Task: estimate the PBEsol result for tungsten.
Answer: density of electronic states g(E) within roughly 0.4 eV on either side of the Fermi level 0.492 states/eV per atom

Q: What does vdW-DF2 give for Bi_Cd in Yb2CdS4 (ytterbium cadmium sulfide) (space group I41/amd) (on 1 of 4 sublattice sites) (remark: doubtful)?
A: The density of electronic states g(E) within roughly 0.4 eV on either side of the Fermi level is 0.172 states/eV per atom.